DFT results

Formula, System, Theory, Remark, Result
pristine Mo(110), "band of the C-C stretch of CH bonded to two C and Co (mixed with the bend of CH bonded to two C and Co; the higher in wavenumber of 2 such; 2 modes per cell) at the reacting site after the step CoCp(CO)2 → Co(C5H5)(CO)* + CO*, 1.1 nm² cell", r2SCAN+rVV10, the product may have lower forms, "average length of the bonds undergoing the stretching vibration 1.428 Å; interatomic force constant along the bond axis, from the Cartesian Hessian 27.4 eV/Å²; fraction of the band's vibrational character from the assigned motion 74 %"
α-cristobalite SiO2(101) with 4.9 single silanols per nm², "band of the Si-O stretch of OH bonded to Si (mixed with the motion of the slab's own bonds; bend of OH bonded to Si; the higher in wavenumber of 2 such; 5 modes per cell) at the reacting site before the step Sn-O-H* + HfCl4 → Sn-O-HfCl3* + HCl (earlier: SnCl4 binds at O-H and loses Cl as HCl, then H2O replaces the grafted group's Cl with OH, releasing HCl (three times)), 1.6 nm² cell", PBEsol, -, average length of the bonds undergoing the stretching vibration 1.627 Å
Ru(0001) covered by a quarter monolayer of hcp-hollow O in a (2×2) structure, "band of the symmetric Ti-O stretch of O bonded to three Ru and Ti (mixed with the Ru-O stretch of O bonded to three Ru and Ti; one mode per cell) at the reacting site after the step TiCl4 → TiCl3* + Cl*, 1.0 nm² cell", rev-vdW-DF2, the product may have lower forms, average length of the bonds undergoing the stretching vibration 1.856 Å
amorphous InGaZnO4 with 6.9 OH per nm², "band of the Ga-O stretch of OH bonded to Ga (the higher in wavenumber of 2 such; one mode per cell) at the reacting site before the step O-ZrCl3* + H2O → O-ZrCl2(OH)* + HCl (earlier: ZrCl4 binds at O-H and loses Cl as HCl), 1.2 nm² cell", PBEsol, "one small patch, and a learned potential made the glass; other bonds also changed, which the equation doesn't show", average length of the bonds undergoing the stretching vibration 1.786 Å
pristine Ir(111), "band of the antisymmetric C-H stretch of CH3 bonded to Ir (2 modes per cell) at the reacting site before the step Me* → CH2* + H* (earlier: Me is adsorbed alone), 1.0 nm² cell", rev-vdW-DF2, -, average length of the bonds undergoing the stretching vibration 1.100 Å
(0001)-oriented β-Si3N4 with 6.0 NH2 and 6.0 NH surface species per nm², "band of the antisymmetric N-C stretch of CH3 bonded to N (mixed with the rock of CH3 bonded to N; 2 modes per cell) at the reacting site after the step N-H* + HfCp(NMe2)3 → N-Hf(C5H5)(NMe2)2* + HNMe2, 1.5 nm² cell", PBEsol, the product may have lower forms, average length of the bonds undergoing the stretching vibration 1.446 Å
"hydroxylated hexagonal La2O3(0001), with 10.0 OH per nm²", "band of the O-H stretch of hydrogen-bonded OH bonded to three La (one mode per cell) at the reacting site after the step O-H* + O-HfCl3* → (O)2HfCl2* + HCl (earlier: HfCl4 binds at O-H and loses Cl as HCl), 1.2 nm² cell", rev-vdW-DF2, one of several forms of this termination; the product may have lower forms, average length of the bonds undergoing the stretching vibration 0.990 Å
bare α-Al2O3(0001), "band of the antisymmetric C-H stretch of CH3 bonded to N (the lower in wavenumber of 2 such; 2 modes per cell) at the reacting site after the step SiMe2(NMe2)2 → SiMe2(NMe2)* + NMe2*, 1.4 nm² cell", r2SCAN+rVV10, "other bonds also changed, which the equation doesn't show; the product may have lower forms", "average length of the bonds undergoing the stretching vibration 1.095 Å; interatomic force constant along the bond axis, from the Cartesian Hessian 29.5 eV/Å²"
bare InAs(110), "band of the In-Cl stretch of Cl bonded to In (one mode per cell) at the reacting site after the step HfCl4 → HfCl3* + Cl*, 1.6 nm² cell", PBEsol, the product may have lower forms, average length of the bonds undergoing the stretching vibration 2.387 Å
hydroxyl-covered monoclinic ZrO2(001) with 7.5 bridged OH groups per nm², "band of the O-H stretch of OH bonded to two Zr (4 modes per cell) at the reacting site before the step O-H* + HfCl4 → O-HfCl3* + HCl, 1.1 nm² cell", r2SCAN+rVV10, -, "average length of the bonds undergoing the stretching vibration 0.961 Å; interatomic force constant along the bond axis, from the Cartesian Hessian 49.5 eV/Å²"
otherwise H-terminated Si(110), "band of the symmetric Si-H stretch of SiH3 bonded to Ge (one mode per cell) at the reacting site after the step Si2H6(g) → SiH3* + SiH3* (at two bonded surface atoms (bare Si and bare Ge)), 1.3 nm² cell", PBEsol, the product may have lower forms, average length of the bonds undergoing the stretching vibration 1.501 Å
"hydroxylated monoclinic HfO2(001), with 7.6 bridging OH per nm²", "band of the O-H stretch of OH bonded to two Hf (3 modes per cell) at the reacting site before the step O-H* + MoO2Cl2 → O-MoO2Cl* + HCl, 1.1 nm² cell", r2SCAN+rVV10, -, "average length of the bonds undergoing the stretching vibration 0.961 Å; interatomic force constant along the bond axis, from the Cartesian Hessian 49.6 eV/Å²"